DFT results

With hybrid DFT (HSE06), we obtain for O5 Pb1 Ti2 (Pmmn) (at a pressure of 1.5 GPa) a computed band gap of 3.52 eV.
Calculations on Ag1 F6 Sn1 (P-1) with DFT (r2SCAN) (remark: without LO-TO splitting) yield a maximum zone-center phonon frequency (no LO-TO splitting) of 598 cm-1.